{"formula": "clean Mo(110)", "case": "band of the antisymmetric deformation of CH3 bonded to three Mo (mixed with the umbrella of CH3 bonded to three Mo; the lower in wavenumber of 2 such; one mode per cell) at the reacting site after the step InMe3 → InMe2* + Me*, 1.1 nm² supercell", "xc": "rev-vdW-DF2", "remark": "such values missed their lab check in r2SCAN+rVV10; the product may have lower forms", "harmonic frequency ω [1/cm]": 1244}
{"formula": "hydroxylated monoclinic HfO2(-111), with 2.3 terminal OH and 2.3 bridging OH per nm²", "case": "band of the antisymmetric Si-C stretch of CH3 bonded to Si (mixed with the rock of CH3 bonded to Si; 2 modes per cell) at the reacting site after the step O-H* + SiMe3(NMe2) → O-SiMe3* + HNMe2, 1.3 nm² cell", "xc": "rev-vdW-DF2", "remark": "not checked against measurements; the product may have lower forms", "absolute IR intensity A per cell (E-field perpendicular to the surface) [km/mol]": 0.3}
{"formula": "polar orthorhombic (Pca21) Hf0.5Zr0.5O2 with Sc on 6.25% of the cation sites and Cl on 3.12% of the anion sites", "case": "fully relaxed (zero stress), one Hf15Zr15Sc2O62Cl2 SQS realization, single ferroelectric domain, Voigt axes 1 ∥ long lattice vector and 3 ∥ P counted from fluorite", "xc": "PBEsol", "remark": "not checked against measurements", "C11 [GPa]": 359, "C22 [GPa]": 361, "C33 [GPa]": 346, "C23 [GPa]": 117, "C13 [GPa]": 101, "C12 [GPa]": 141}
{"formula": "RuF5* dissociation into RuF4* and F* on Al-terminated RuAl(100) with 14.9 preadsorbed H atoms per nm²", "case": "surface cell area 1.07 nm²", "xc": "r2SCAN+rVV10//rev-vdW-DF2", "remark": "the same calculation in rev-vdW-DF2 missed its lab check on clean surfaces' barriers; the layer rearranges into a higher form than its reference, and a lower one may exist; the clean surface's value is doubtful", "ΔE_TS relative to the clean surface (gas-phase reference for both) [eV]": -1.01}
{"formula": "Al2O3 on In0.5Ga0.5As(110)", "case": "As dangling bond (backed by two Ga and one In) with added F (charge -2; 0.7 Å into the amorphous Al2O3 from the interface; nearest its centre are As at 1.5 Å, F at 1.5 Å and Al at 1.5 Å) in a stack", "xc": "PBEsol on HSE06 geometries", "remark": "atoms' shifts narrowly missed their lab check; one small model of the interface; the alloy is an ordered stand-in; the passivant doesn't stay bonded at the defect; the defect has rebonded away from its first site", "defect-induced As 3d core-level binding-energy shift without final-state effects, for an individual atom 1.5 Å from the defect centre [eV]": -0.90, "defect-induced Al 2p core-level binding-energy shift without final-state effects, for an individual atom 1.5 Å from the defect centre [eV]": -0.89, "defect-induced Ga 2p core-level binding-energy shift without final-state effects, for an individual atom 2.5 Å from the defect centre [eV]": -0.47, "defect-induced O 1s core-level binding-energy shift without final-state effects, for an individual atom 2.7 Å from the defect centre [eV]": -0.98, "defect-induced initial-state O 1s binding-energy shift for one atom 2.8 Å from the defect center (lower-valued of 2 site types at that distance) [eV]": -1.25, "defect-induced initial-state O 1s binding-energy shift for one atom 2.8 Å from the defect center (higher-valued of 2 site types at that distance) [eV]": -0.47}
{"formula": "θ-aluminium oxide", "sg": "C2/m", "case": "He_i diffusion, path: the lowest for long-range travel along one line, charge 0", "xc": "r2SCAN", "remark": "not checked against measurements", "lowest principal value of the migration dipole tensor, P_saddle − ⟨P_ground⟩ with the ground state averaged over its orientations (positive when it dilates the lattice) [eV]": -1.6, "intermediate principal component of the activation elastic dipole, saddle point minus orientation-averaged ground state (positive if it expands the crystal) [eV]": 0.3, "maximum eigenvalue of the elastic dipole difference P_saddle − ⟨P_gs⟩, with ⟨ ⟩ the average over orientations (positive = expansive) [eV]": 9.9}
{"formula": "β-ZrF4(100) carrying one extra ZrF4 formula unit", "case": "reaction Zr(CO)* + CO(g) → Zr(CO)2* at the added Zr atom (originally bonded to 6 F), surface unit cell of 1.54 nm²", "xc": "HSE06-D3(BJ)//r2SCAN+rVV10", "remark": "not checked against measurements", "reaction energy of the ligand uptake step [eV]": -0.30}
{"formula": "4H-carborundum", "case": "complex formed by nitrogen substituting for carbon and titanium substituting for silicon, 4H polytype, charge +1, on the C site with 4 Si at 1.88 to 1.90 Å and the Si site with 4 C at 1.88 to 1.89 Å, atom: C with 3 Si at 1.87 to 1.88 Å and 1 Ti at 1.98 Å, 2.0 Å from the defect", "xc": "PBEsol ΔSCF on r2SCAN geometries", "remark": "such values missed their lab check", "C 1s core-level shift relative to the same site in the perfect crystal [eV]": 0.03, "C 1s core-level binding energy shift relative to the average over C sites in the perfect crystal [eV]": 0.01}
{"formula": "amorphous In-Zn oxide (In:Zn = 1:2)", "case": "Zn atom (bonded to 5 O; to 4 O without the defect; 2.49 Å from the defect) at interstitial H (charge -1; as a hydroxyl; nearest metals Zn at 2.4 Å, Zn at 2.5 Å, Zn at 2.5 Å, Zn at 2.5 Å and In at 3.1 Å)", "xc": "LAK on r2SCAN geometries", "remark": "such values missed their lab check; a learned potential made the glass; it may ionize in a larger cell; metals trap two of the electrons, and in HSE06 such forms are almost never as stable as charge +1; includes a lasting rearrangement of the glass", "nuclear quadrupole coupling constant C_Q of ⁶⁷Zn [MHz]": -18.4}
{"formula": "AlN(10-10), clean surface", "case": "band of the antisymmetric Al-N stretch of N bonded to three Al and Si (mixed with the skeletal bend at Al bonded to four N; the higher in wavenumber of 2 such; 2 modes per cell) at the reacting site after the step SiMe3(NMe2) → SiMe3* + NMe2*, 0.9 nm² supercell", "xc": "r2SCAN+rVV10", "remark": "the product may have lower forms", "intensity-weighted centroid of the harmonic frequencies [1/cm]": 652, "harmonic frequency with H replaced by D [1/cm]": 577}
{"formula": "amorphous mixed oxide of indium, gallium and zinc in the atomic proportions 2:3:1", "case": "O atom (bonded to 3 In; to 4 In without the defect; 2.56 Å from the defect) at an O vacancy holding two H (charge 0; as two H on metals; the missing O was bonded to 1 In and 2 Ga; nearest metals In at 1.9 Å, Ga at 2.0 Å, Ga at 2.5 Å, Ga at 3.2 Å and Ga at 3.6 Å)", "xc": "HSE06 on r2SCAN geometries", "remark": "such values missed their lab check; a learned potential made the glass; includes a lasting rearrangement of the glass", "nuclear quadrupole coupling constant C_Q of ¹⁷O [MHz]": 2.88}
{"formula": "gas-phase reaction Ru(cyclo[CHCHCHCHN])(EtCp) + SiH(OSiH3)3 → RuH(cyclo[CHCHCHCHN]) + Si(OSiH3)3(cyclo[C(CH2CH3)CHCHCHCH])", "case": "second reactant: a molecular model of a hydride; surface modeled: silica", "xc": "PW6B95-D3(BJ)//ωB97X-D3(BJ)", "remark": "not checked against measurements", "298 K reaction enthalpy [kJ/mol]": 344.9}
{"formula": "zinc and germanium co-doped AlN, hexagonal BN-like polymorph with planarity enforced, 16.7% and 16.7% of cation sites respectively", "case": "cell and ions relaxed to zero stress, single Al32Zn8Ge8N48 SQS cell", "xc": "PBEsol", "remark": "not checked against measurements", "relative energy (wurtzite phase = 0) [meV per formula unit]": 299.0}
{"formula": "niobium(III) nitride", "sg": "P-6m2", "case": "vacancy-mediated antimony diffusion, replacing nitrogen, with a nitrogen-site vacancy as its partner", "xc": "PBEsol on r2SCAN geometries", "remark": "not checked against measurements; a structure wasn't relaxed in its final electronic state", "impurity–vacancy binding energy (positive if attractive) [eV]": 0.46}
{"formula": "Al4Sb3As", "sg": "P-43m", "case": "I on Sb's site, an ordered alloy", "xc": "DD-RSH-CAM", "I–Al nearest-neighbour bond length for charge 0 [Å]": 2.79, "off-center displacement of I (charge state 0) [Å]": 0.06}
{"formula": "CH3N(CH3)CH2CHNCH3 adsorbed on Al-terminated Ni2Al3(10-11)", "xc": "optB88-vdW//rev-vdW-DF2", "remark": "the same calculation in rev-vdW-DF2 missed its lab check", "adsorption energy E_ads (negative = bound) [eV]": -3.16, "formation energy referenced to gas-phase CH4, NH3 and H2 [eV]": 2.77}
{"formula": "the aqueous cleavage of the Si-Cl bond of Si(SiH3)3-Cl (a cluster model of silicon after a halogen's etch) by HO2⁻ (keeping its O-O bond)", "case": "3 further explicit waters, etchant at 1 mol/L, associative path", "xc": "PBE0-D3(BJ)/SMD//B3LYP-D4", "remark": "this method missed its lab check", "Gibbs free energy of the intermediate (adduct) relative to the separated reactants at 25 °C [kJ/mol]": -47.9}
{"formula": "Co(CO)3(NO) adsorbed on (100)-oriented CoSi with Co/Si termination after predeposition of 13.7 Si atoms/nm²", "case": "1.17 nm² surface supercell", "xc": "RPBE//rev-vdW-DF2", "remark": "the same calculation in rev-vdW-DF2 missed its lab check on clean surfaces; an adsorbed state may be short-lived; a pose with a barely broken bond is lower; it may split as it lands; the clean surface was searched harder than the layer", "E_ads − E_ads(clean surface), positive if weaker [eV]": 0.10}
{"formula": "reaction RuF5* → RuF4* + F* on Ru/Si-terminated CsCl-type RuSi(110) with 3.1 N(CH3)2 per nm² preadsorbed", "case": "0.97 nm² surface supercell", "xc": "rev-vdW-DF2", "remark": "this method missed its lab check on clean surfaces' barriers; the saddle has no imaginary mode on a rigid slab", "transition-state energy referenced to the vapour-phase reactant [eV]": -4.31}
{"formula": "gaseous Ta(OEt)2", "case": "name: diethoxotantalum", "xc": "binary-encounter-Bethe (BEB) theory on G0W0 levels//ωB97X-D3(BJ)", "remark": "not checked against measurements; a ground state's spin is unsure", "total ionization cross section at an incident electron energy of 8 eV [Å²]": 0.701, "total ionization cross section at an incident electron energy of 10 eV [Å²]": 1.84, "total ionization cross section at an incident electron energy of 12 eV [Å²]": 3.05, "total ionization cross section at an incident electron energy of 15 eV [Å²]": 5.40, "total ionization cross section at an incident electron energy of 20 eV [Å²]": 9.93, "total ionization cross section at an incident electron energy of 30 eV [Å²]": 16.1}
{"formula": "bare (100)-oriented germanium surface with asymmetric dimers in a primitive (2×2) pattern", "case": "Sn atom (in C6H18N3Sn; bonded to 3 N, and to Ge of the surface) of the adsorbed product of the step Sn(NMe2)4 → Sn(NMe2)3* + NMe2*, coverage 0.78 × 10¹⁴ cm⁻²", "xc": "r2SCAN ΔSCF on r2SCAN+rVV10 geometries", "remark": "its lab check passed, but had no case like this; its calibration, in a metal, may not carry over; the product may have lower forms; less sure, as electrons probably drifted into a level that the hole pulls down", "binding energy E_b of the tin 3d5/2 level with respect to the vacuum level of the surface without adsorbates (calibrated to one measured line) [eV]": 491.54}
{"formula": "non-crystalline Si3N4 with 4.3 F and 4.3 NH terminations per nm²", "case": "surface N atom (bonded to N and 2 Si; 3.3 Å below the adsorbate-free surface's top heavy atom) beside adsorbed atomic O, coverage 0.86 × 10¹⁴ cm⁻²", "xc": "r2SCAN on r2SCAN+rVV10 geometries", "remark": "one small patch, and a learned potential made the glass; the surface is metastable, as it has a lower form; a bond of the surface opens", "ground-state q_Bader(N) [e]": -1.52, "Bader charge on N in the core-hole state, including the charge of the hole [e]": -1.21}
{"formula": "amorphous mixed oxide of indium, gallium and zinc in the atomic proportions 3:1:1", "case": "O atom (bonded to 2 In, 1 Ga and 1 Zn; 2.73 Å from the defect) at an O vacancy with one H 3.6 Å away (charge -1; as H on metal; the missing O was bonded to 2 In and 1 Zn; the metals nearest to the vacant site are In at 1.6 Å, In at 2.1 Å, In at 2.2 Å, Zn at 2.6 Å and Zn at 3.1 Å)", "xc": "r2SCAN", "remark": "such values missed their lab check; a learned potential made the glass; it may ionize in a larger cell; metals trap two of the electrons, and in HSE06 such forms are almost never as stable as charge +1", "nuclear quadrupole coupling constant C_Q of ¹⁷O [MHz]": -2.10, "quadrupolar asymmetry parameter η_Q": 0.72}
{"formula": "S_Si at the CSL interface between B20-type CoSi(001) and bcc Ta(110)", "case": "Γ = 1/1.15 atoms/nm², 6:15 interface supercell, twisted by 1°, Ta lattice strained 2.7% and -3.2%", "xc": "r2SCAN", "remark": "not checked against measurements; an idealized interface, with no sites tried inside the Ta; r2SCAN probably overstates its magnetism; the host has moments that may be an artifact; the interface was relaxed in a higher electronic state; the conductor would break within itself first", "energy to move a solute from a substitutional site in bulk CoSi to the CoSi fracture surface (negative if bound) [eV]": -2.52}
{"formula": "zincblende cadmium(II) sulfide", "case": "vanadium substituting for cadmium", "xc": "r2SCAN", "Bader charge of the V atom in charge state +2 [e]": 1.64, "Bader charge of the V atom in charge state +1 [e]": 1.55, "Bader charge of the V atom in charge state 0 [e]": 1.35}
{"formula": "bare Ir(111)", "case": "ordered monolayer of the phosphonic acid C18H39O3P (R-PO(OH)2 → RPO3H* + ½ H2, R = octadecyl), 5.24 molecules per nm², 1 per cell", "xc": "r2SCAN+rVV10 on rev-vdW-DF2 geometries", "remark": "not checked against measurements; a thicker slab probably binds a little more strongly", "reaction energy per molecule relative to the uncoated surface and gas-phase molecules (negative = favorable) [eV]": -2.82}
{"formula": "α-cristobalite SiO2(101) with 4.9 single silanols per nm²", "case": "band of the Al-O stretch of OH bonded to Al and Hf (mixed with the Hf-O stretch of OH bonded to Al and Hf; Hf-O stretch of OH bonded to Hf and Si; one mode per cell) at the reacting site after the step Hf-O-H* + AlMe3 → Hf-O-AlMe2* + CH4 (earlier: HfCl4 binds at O-H and loses Cl as HCl, then H2O replaces the grafted group's Cl with OH, releasing HCl (three times)), 1.6 nm² cell", "xc": "r2SCAN+rVV10", "remark": "the product may have lower forms", "average length of the stretching bonds [Å]": 1.907, "longitudinal interatomic force constant (Cartesian IFC) of the bond [eV/Å²]": 5.8}
{"formula": "wolfram", "sg": "Pm-3n", "case": "vacancy-mediated gold diffusion, replacing tungsten, with a tungsten-site vacancy as its partner", "xc": "RPBE on r2SCAN geometries", "remark": "not checked against measurements", "migration barrier in all three dimensions [eV]": 3.26, "peak energy of the highest impurity–vacancy exchange step, measured from the most strongly bound impurity–vacancy pair [eV]": 2.08, "impurity–vacancy binding energy (positive if attractive) [eV]": 0.52}
{"formula": "monoclinic zirconium oxide", "sg": "P2_1/c", "case": "chromium substituting for zirconium, charge -1, spin 3/2, about C1 symmetry, nucleus: O with 1 Cr at 2.09 Å and 3 Zr at 2.15 to 2.26 Å, 2.09 Å from the atom with the most spin", "xc": "DD-PBE0 on HSE06 geometries", "¹⁷O isotropic hyperfine coupling constant [MHz]": 2.16, "¹⁷O dipolar hyperfine coupling T (A∥ = a_iso + 2T) [MHz]": 0.80, "C_Q(¹⁷O) [MHz]": -1.87, "net spin within the atom's Voronoi cell [electrons]": 0.007}
{"formula": "amorphous In-Zn oxide (In:Zn = 5:1)", "case": "O atom (bonded to 3 In at 2.05 to 2.18 Å), defect-free, quenched sample 4", "xc": "HSE06 on r2SCAN geometries", "remark": "such values missed their lab check; a learned potential made the glass", "nuclear quadrupole coupling constant C_Q of ¹⁷O [MHz]": 6.20}
{"formula": "Ga_Hf near the a-HfO2/a-InGaZnO4 interface", "case": "layer: amorphous HfO2, distance from interface 2: 5.9 Å, bonded atoms: 7 O", "xc": "HSE06", "remark": "one site in one model; involves a charge at which the stack's own anions bond to each other; this method missed its lab check; includes rebonding", "configuration coordinate displacement ΔQ for the +1/-1 transition [amu^½ Å]": 14.0}
{"formula": "GaAl3P4", "sg": "P-43m", "case": "Fe on Ga's site, an ordered alloy, with the pure elements as reservoirs", "xc": "rev-vdW-DF2 with HSE06 band edges", "remark": "not checked against measurements", "formation energy ΔE_f with the Fermi level at the center of the bandgap [eV]": 1.89, "lowest-formation-energy charge state at midgap [e]": 0.00}